Simulation summary

[PET-OMat-S (machine-learned potential)] rock-salt SiC (space group Fm-3m): E − E(P3m1) = 752.6 meV/atom